Relaxed structures from a DFT study of these cases:
- P on Si's site with added H near the interface of HfO2/SiO2 on Si(001)
- P on Si's site near the interface of HfO2/SiO2 on Si(001)

They can include metastable forms and reference structures, such as a clean host or a free molecule. Learned potentials proposed many of the starting structures, and made any amorphous part.

A periodic cell (H5Hf33O130PSi121), relaxed in HSE06:
290
Lattice="10.8885 0 0 0 10.8885 0 1.0762 -0.3654 37.9438" pbc="T T T"
O 2.85 2.733 0.156
O 8.315 8.119 0.211
Si 4.028 3.855 0.285
Si 9.46 9.27 0.261
Si 1.593 1.733 0.421
Si 2.002 7.06 0.372
Si 4.099 9.398 0.425
Si 7.197 6.979 0.496
Si 7.503 1.804 0.578
Si 9.171 3.579 0.621
Si 0.239 8.153 1.54
Si 2.824 0.06 1.621
Si 8.482 0.02 1.709
Si 5.665 2.791 1.654
Si 3.024 5.469 1.712
Si 5.63 8.201 1.742
Si 8.3 5.393 1.799
Si 0.098 2.766 1.853
Si 4.265 1.392 2.976
Si 9.779 6.803 2.992
Si 1.521 9.539 2.995
Si 7.032 9.579 3.042
Si 1.556 4.166 3.062
Si 4.336 6.809 3.121
Si 9.778 1.296 3.188
Si 6.913 4.115 3.154
Si 5.629 0.043 4.369
Si 2.917 2.748 4.373
Si 8.334 2.709 4.419
Si 0.206 5.495 4.428
Si 2.908 8.198 4.373
Si 8.4 8.174 4.364
Si 5.636 5.479 4.533
Si 0.249 10.84 4.491
Si 9.712 4.094 5.745
Si 4.282 9.565 5.736
Si 1.592 1.38 5.785
Si 6.981 1.367 5.777
Si 4.245 4.087 5.795
Si 1.56 6.855 5.764
Si 7.051 6.851 5.801
Si 9.729 9.503 5.794
Si 2.951 0.026 7.144
Si 8.36 0.004 7.117
Si 5.633 2.733 7.126
Si 11.057 2.727 7.108
Si 8.387 5.449 7.145
Si 2.899 5.483 7.112
Si 5.662 8.237 7.114
Si 0.202 8.163 7.154
Si 1.513 4.124 8.432
Si 4.285 6.858 8.434
Si 4.308 1.39 8.512
Si 9.699 1.362 8.499
Si 6.992 4.087 8.484
Si 9.731 6.81 8.517
Si 1.567 9.542 8.481
Si 7.025 9.572 8.521
Si 11.068 -0.025 9.834
Si 2.893 2.793 9.753
Si 5.644 5.509 9.773
Si 2.947 8.193 9.834
Si 5.681 0.053 9.894
Si 8.318 2.715 9.878
Si 11.085 5.445 9.858
Si 8.37 8.175 9.871
Si 1.593 1.374 11.069
Si 4.203 4.226 11.073
Si 9.706 4.068 11.184
Si 1.583 6.817 11.181
Si 6.989 6.8 11.201
Si 4.368 9.514 11.191
Si 9.754 9.486 11.26
Si 7.096 1.284 11.351
H 5.049 3.338 11.91
Si 3.029 0.092 12.401
Si 11.082 2.636 12.424
Si 8.334 5.42 12.544
Si 2.955 5.527 12.548
Si 11.138 8.136 12.565
Si 5.694 8.158 12.624
Si 8.403 -0.113 12.709
P 6.358 2.063 13.359
Si 1.573 4.027 13.671
Si 1.71 9.581 13.725
Si 9.816 1.311 13.925
Si 9.749 6.76 13.919
Si 4.37 1.23 14.007
Si 4.256 6.878 14.014
Si 7.099 4.074 14.081
Si 7.013 9.438 14.156
Si 2.695 2.529 15.036
Si 0.615 0.177 15.126
Si 11.011 5.165 15.068
Si 8.832 2.974 15.234
Si 3.277 8.7 15.225
Si 5.841 5.715 15.288
Si 5.089 10.279 15.298
Si 8.246 7.793 15.438
O 1.675 1.353 15.524
O 9.994 4.036 15.735
O 7.087 6.679 15.708
H 0.916 5.843 16.117
O 3.049 3.346 16.392
O 8.267 2.181 16.547
O 11.248 10.272 16.541
O 5.117 5.391 16.709
O 2.466 8.592 16.678
H 5.382 10.671 16.707
O 8.892 8.06 16.934
Si 1.294 9.36 17.521
Si 2.603 3.38 17.945
O 6.513 3.554 17.854
Si 7.896 2.728 18.019
O 10.07 5.928 17.984
O 1.096 3.997 18.098
Si 5.337 4.631 18.109
Si 9.784 7.509 18.184
O 11.199 8.284 18.215
O 2.669 1.889 18.535
O 9.241 3.501 18.529
O 3.858 4.177 18.623
Si 10.526 4.515 18.652
O 1.995 10.25 18.677
O 7.458 1.532 18.987
O 5.96 5.553 19.285
Si 2.077 0.754 19.503
O 9.011 7.745 19.62
O 0.573 1.255 19.876
O 6.667 10.09 19.975
O 10.734 4.77 20.223
Si 7.537 0.557 20.256
O 9.131 0.265 20.435
Si 6.382 5.194 20.807
O 2.942 0.604 20.853
Si 10.397 1.036 21.044
O 7.821 4.543 21.099
Si 9.197 7.992 21.215
Hf 5.996 8.811 21.297
O 5.274 4.174 21.441
O 6.37 6.67 21.497
O 10.357 8.952 21.604
O 7.084 1.211 21.651
O 3.248 5.777 21.671
Hf 9.717 4.475 21.821
O 10.042 2.423 21.882
O 4.152 8.245 21.878
O 7.851 8.565 22.033
O 9.316 6.584 22.068
O 1.558 7.721 22.149
O 2.85 3.165 22.172
Si 3.883 4.387 22.198
O 11.044 0.288 22.329
Si 3.017 7.206 22.372
O 5.413 10.272 22.58
Hf 3.137 1.052 22.768
Hf 0.697 9.248 23.124
O 11.274 4.816 23.152
Hf 7.575 6.646 23.322
O 2.593 9.977 23.278
Hf 6.578 0.859 23.533
O 4.889 1.949 23.575
O 1.585 1.834 23.717
O 6.467 5.024 23.829
Hf 10.437 1.558 23.942
O 3.836 4.618 23.852
O 8.852 4.879 23.946
O 8.407 2.001 24.004
O 3.347 7.229 24.044
O 5.877 7.622 24.043
Hf 4.44 9.209 24.128
Hf 1.841 3.843 24.178
Hf 10.42 6.048 24.728
O 11.458 7.844 24.658
O 10.637 10.63 24.732
O 8.721 7.452 24.782
O 6.217 10.166 24.899
Hf 7.498 3.623 25.017
Hf 5.039 5.934 24.992
O 3.711 0.343 25.07
O 11.004 3.073 25.259
O 6.573 1.691 25.53
O 1.371 5.498 25.456
Hf 4.534 2.202 25.707
O 2.711 3.02 25.894
O 5.581 4.021 25.934
Hf 2.152 7.33 26.011
O 3.704 8.787 26.026
O 6.692 6.284 26.333
O 3.749 6.04 26.509
O 8.607 9.78 26.521
O 9.783 6.011 26.605
Hf 6.825 -0.231 26.759
Hf 8.298 7.593 26.782
Hf 10.526 10.444 26.788
O 1.456 0.786 26.86
O 7.981 3.768 26.913
O 1.277 9.134 26.872
Hf 3.018 10.483 26.912
O 9.928 1.47 27.049
Hf 0.933 2.723 27.162
O 4.688 0.913 27.349
O 6.504 8.838 27.567
Hf 6.506 4.931 27.9
O 9.971 7.945 28.021
O 1.937 6.913 28.066
O 7.256 1.153 28.186
O 10.382 3.927 28.203
O 2.237 3.797 28.322
Hf 8.869 2.512 28.383
O 4.904 3.695 28.473
Hf 3.374 5.481 28.494
O 8.022 6.186 28.547
Hf 9.954 5.871 28.747
O 5.213 6.412 28.849
O 2.77 9.728 28.875
O 10.619 10.34 28.868
Hf 0.829 8.523 28.975
Hf 5.59 1.893 29.205
O 0.917 1.88 29.362
O 7.293 3.479 29.413
Hf 5.764 8.349 29.395
O 5.398 10.5 29.653
O 3.724 1.522 29.902
O 11.062 6.949 30.111
Hf 2.35 2.984 30.206
O 9.263 1.881 30.27
O 2.889 5.118 30.378
O 7.373 8.231 30.381
Hf 3.602 10.381 30.527
Hf 10.887 0.496 30.583
O 9.54 4.655 30.764
O 4.412 8.499 30.901
O 0.902 9.37 30.883
O 5.851 2.501 31.248
Hf 7.924 3.252 31.402
O 1.938 0.858 31.608
O 1.063 3.697 31.67
Si 7.714 8.42 31.946
Si 10.583 4.505 31.977
O 3.51 3.4 32.062
O 7.071 4.931 32.095
Hf 11.161 7.874 32.14
O 9.173 7.857 32.196
O 9.879 0.106 32.279
O 2.401 7.225 32.261
O 7.467 9.962 32.332
Si 4.825 2.605 32.514
Hf 2.518 5.199 32.462
O 7.818 1.719 32.637
O 11.244 5.824 32.617
O 3.206 9.851 32.702
O 6.511 7.599 32.763
Si 8.413 0.259 32.932
O 4.242 1.128 32.881
Si 2.734 0.483 32.997
O 4.734 5.966 32.953
Hf 4.058 7.967 32.963
O 9.78 3.603 33.093
Si 6.381 5.951 33.103
O 5.424 3.31 33.855
O 11.182 8.718 33.934
O 1.915 0.789 34.316
O 2.441 5.224 34.422
O 7.188 5.85 34.516
O 8.266 0.08 34.555
Si 9.988 3.445 34.751
O 3.419 7.637 34.82
O 11.51 2.888 35.1
O 3.483 2.527 35.342
O 8.795 2.513 35.27
O 9.628 4.913 35.306
O 9.26 7.463 35.254
Si 5.106 2.791 35.382
Si 2.447 6.474 35.441
Si 10.752 8.142 35.367
O 6.201 1.575 35.523
Si 1.952 1.952 35.456
Si 8.481 6.065 35.486
Si 7.813 1.252 35.568
O 11.83 6.998 35.734
O 5.427 3.794 36.626
O 10.796 9.221 36.611
O 1.866 1.256 36.915
O 2.871 5.911 36.906
O 7.854 6.007 36.981
O 8.146 0.8 37.072
H 10.722 3.63 37.232
H 5.822 9.606 37.158
O 4.089 7.904 37.9

A periodic cell (H5Hf33O130PSi121, charge +1, net moment 1 μB), relaxed in HSE06:
290
Lattice="10.8885 0 0 0 10.8885 0 1.0762 -0.3654 37.9438" pbc="T T T"
O 2.862 2.724 0.175
O 8.323 8.119 0.229
Si 4.039 3.848 0.283
Si 9.47 9.267 0.257
Si 1.599 1.728 0.414
Si 2.01 7.05 0.362
Si 4.108 9.392 0.411
Si 7.206 6.975 0.489
Si 7.514 1.798 0.566
Si 9.182 3.574 0.609
Si 0.249 8.146 1.532
Si 2.831 0.052 1.607
Si 8.489 0.018 1.704
Si 5.678 2.779 1.652
Si 3.032 5.462 1.706
Si 5.636 8.196 1.732
Si 0.104 2.76 1.846
Si 8.312 5.386 1.788
Si 4.272 1.375 2.966
Si 9.79 6.794 2.981
Si 1.534 9.53 2.984
Si 7.037 9.573 3.03
Si 6.932 4.107 3.145
Si 1.564 4.158 3.053
Si 4.346 6.802 3.111
Si 9.786 1.293 3.18
Si 8.407 8.165 4.346
Si 5.629 0.022 4.365
Si 2.927 2.736 4.357
Si 8.353 2.708 4.418
Si 0.217 5.487 4.42
Si 2.916 8.188 4.364
Si 5.65 5.469 4.515
Si 0.26 10.834 4.474
Si 4.286 9.536 5.744
Si 1.603 1.371 5.769
Si 6.979 1.366 5.75
Si 4.256 4.078 5.77
Si 9.737 4.09 5.753
Si 1.571 6.845 5.755
Si 7.062 6.84 5.784
Si 9.735 9.498 5.769
Si 2.947 0.011 7.132
Si 8.359 0.005 7.073
Si 0.21 2.727 7.114
Si 5.633 2.726 7.107
Si 8.395 5.448 7.135
Si 2.921 5.47 7.094
Si 0.206 8.158 7.129
Si 5.665 8.189 7.12
Si 1.58 4.118 8.449
Si 4.311 1.375 8.49
Si 9.699 1.359 8.451
Si 6.995 4.078 8.462
Si 4.294 6.796 8.465
Si 9.747 6.809 8.501
Si 1.565 9.523 8.468
Si 7.032 9.566 8.468
Si 5.675 0.021 9.843
Si 11.042 -0.025 9.786
Si 8.334 2.719 9.831
Si 2.947 2.765 9.805
Si 5.662 5.436 9.837
Si 11.123 5.447 9.826
Si 2.952 8.171 9.815
Si 8.37 8.195 9.823
Si 1.54 1.371 11.032
Si 9.724 4.082 11.125
Si 4.3 4.103 11.238
Si 1.599 6.811 11.177
Si 6.984 6.85 11.161
Si 4.348 9.514 11.165
Si 9.697 9.542 11.228
Si 7.018 1.345 11.269
Si 2.946 0.067 12.335
Si 11.049 2.645 12.398
Si 8.479 5.589 12.416
Si 11.139 8.196 12.524
P 5.603 2.671 12.595
Si 2.948 5.504 12.607
Si 5.67 8.168 12.605
Si 8.312 -0.068 12.697
H 7.597 4.727 13.333
Si 1.487 4.036 13.69
Si 1.672 9.614 13.712
Si 4.242 1.3 13.857
Si 9.777 1.312 13.889
Si 9.782 6.867 13.887
Si 4.243 6.921 14.028
Si 6.982 9.434 14.146
Si 6.472 3.559 14.533
Si 2.624 2.551 15.035
Si 10.841 5.144 15.021
Si 0.565 0.19 15.128
Si 8.643 2.84 15.214
Si 3.269 8.792 15.201
Si 5.098 10.415 15.192
Si 5.757 5.705 15.333
Si 8.22 7.762 15.417
O 1.609 1.376 15.53
O 9.635 4.113 15.504
O 7.135 6.548 15.535
H 0.709 5.688 16.162
O 3.049 3.342 16.379
O 11.2 10.278 16.527
H 5.366 0.013 16.574
O 8.312 2.073 16.613
O 2.48 8.689 16.656
O 5.096 5.563 16.808
O 8.832 7.994 16.923
Si 1.266 9.385 17.517
O 6.565 3.634 17.708
Si 2.616 3.369 17.948
Si 7.899 2.746 18.035
O 10.066 5.912 17.998
O 1.109 4.001 18.089
Si 5.362 4.657 18.121
O 11.18 8.265 18.142
Si 9.763 7.49 18.179
O 2.664 1.873 18.518
O 9.264 3.499 18.507
O 3.897 4.138 18.606
Si 10.545 4.512 18.683
O 1.933 10.264 18.69
O 7.359 1.645 19.056
O 6.001 5.513 19.318
Si 2.064 0.767 19.525
O 9.005 7.756 19.606
O 0.576 1.301 19.899
O 6.656 10.13 19.981
O 10.755 4.761 20.243
Si 7.517 0.6 20.276
O 9.122 0.331 20.376
O 2.942 0.61 20.858
Si 6.402 5.191 20.854
Si 10.381 1.065 21.051
O 7.839 4.536 21.125
Si 9.202 8.007 21.208
Hf 6 8.839 21.315
O 5.286 4.175 21.47
O 6.389 6.683 21.504
O 10.379 8.96 21.56
O 7.104 1.216 21.693
O 3.262 5.783 21.672
O 10.036 2.444 21.9
Hf 9.73 4.491 21.857
O 4.157 8.252 21.853
O 7.866 8.592 22.027
O 9.318 6.602 22.06
O 1.566 7.727 22.143
O 2.861 3.171 22.184
Si 3.89 4.396 22.217
O 10.998 0.29 22.331
Si 3.028 7.217 22.367
O 5.404 10.294 22.594
Hf 3.151 1.06 22.786
Hf 0.697 9.252 23.115
O 11.291 4.837 23.164
Hf 7.588 6.673 23.335
O 2.588 9.985 23.274
Hf 6.583 0.867 23.57
O 4.898 1.966 23.596
O 1.583 1.834 23.711
O 6.481 5.048 23.83
O 3.838 4.634 23.865
O 8.866 4.896 23.949
Hf 10.436 1.559 23.96
O 8.411 2.013 24.025
O 3.359 7.247 24.039
O 5.886 7.646 24.039
Hf 4.438 9.225 24.143
Hf 1.846 3.846 24.191
Hf 10.432 6.058 24.747
O 11.47 7.85 24.653
O 10.644 10.628 24.737
O 8.737 7.469 24.792
O 6.219 10.172 24.916
Hf 7.504 3.638 25.024
Hf 5.049 5.95 24.996
O 3.713 0.35 25.065
O 11.011 3.083 25.263
O 1.381 5.505 25.471
O 6.58 1.7 25.552
Hf 4.542 2.215 25.725
O 2.715 3.022 25.899
O 5.588 4.034 25.929
Hf 2.159 7.338 26.016
O 3.711 8.796 26.035
O 6.702 6.29 26.333
O 3.76 6.053 26.511
O 8.609 9.789 26.532
O 9.789 6.016 26.617
Hf 6.824 -0.231 26.78
Hf 8.303 7.604 26.795
Hf 10.528 10.448 26.794
O 1.458 0.792 26.861
O 7.988 3.776 26.918
O 1.28 9.138 26.875
Hf 3.018 10.491 26.919
O 9.932 1.477 27.049
Hf 0.936 2.729 27.17
O 4.693 0.91 27.354
O 6.514 8.831 27.574
Hf 6.512 4.938 27.904
O 9.975 7.951 28.031
O 1.944 6.92 28.07
O 7.264 1.155 28.199
O 10.387 3.932 28.211
O 2.245 3.8 28.325
Hf 8.874 2.516 28.388
O 4.912 3.689 28.462
Hf 3.377 5.486 28.494
O 8.025 6.193 28.553
Hf 9.956 5.875 28.756
O 5.218 6.409 28.852
O 2.771 9.734 28.877
O 10.625 10.345 28.872
Hf 0.834 8.528 28.979
Hf 5.597 1.899 29.21
O 0.925 1.884 29.363
O 7.298 3.484 29.417
Hf 5.772 8.345 29.402
O 5.404 10.493 29.649
O 3.734 1.523 29.908
O 11.069 6.952 30.118
Hf 2.358 2.986 30.208
O 9.27 1.888 30.275
O 2.9 5.12 30.379
O 7.381 8.227 30.388
Hf 3.61 10.38 30.527
Hf 10.895 0.5 30.586
O 9.544 4.661 30.769
O 4.416 8.497 30.905
O 0.909 9.373 30.886
O 5.859 2.504 31.252
Hf 7.931 3.254 31.404
O 1.946 0.862 31.61
O 1.07 3.702 31.669
Si 10.59 4.509 31.979
Si 7.72 8.422 31.952
O 3.516 3.402 32.067
O 7.077 4.933 32.099
Hf 11.167 7.876 32.139
O 9.178 7.861 32.209
O 9.885 0.108 32.281
O 2.407 7.228 32.265
O 7.47 9.966 32.332
Si 4.832 2.608 32.516
Hf 2.525 5.203 32.459
O 7.825 1.723 32.645
O 11.25 5.826 32.621
O 3.216 9.854 32.704
O 6.516 7.603 32.77
Si 8.419 0.261 32.93
O 4.25 1.133 32.891
Si 2.743 0.485 32.997
O 4.739 5.967 32.957
Hf 4.065 7.969 32.964
O 9.79 3.603 33.096
Si 6.386 5.954 33.104
O 5.431 3.314 33.858
O 11.196 8.717 33.939
O 1.923 0.79 34.318
O 2.443 5.22 34.423
O 7.194 5.851 34.519
O 8.275 0.077 34.555
Si 9.996 3.444 34.749
O 3.426 7.635 34.826
O 11.517 2.889 35.107
O 8.807 2.511 35.28
O 9.636 4.911 35.311
O 9.27 7.463 35.264
O 3.492 2.528 35.355
Si 5.115 2.789 35.379
Si 2.454 6.471 35.437
Si 10.763 8.139 35.367
O 6.21 1.576 35.528
Si 1.96 1.953 35.452
Si 8.49 6.063 35.481
Si 7.822 1.25 35.562
O 11.84 6.999 35.75
O 5.437 3.789 36.632
O 10.803 9.221 36.614
O 1.872 1.256 36.916
O 2.879 5.899 36.904
O 7.863 6.004 36.981
O 8.151 0.792 37.07
H 5.832 9.599 37.147
H 10.745 3.632 37.227
O 4.097 7.896 37.9
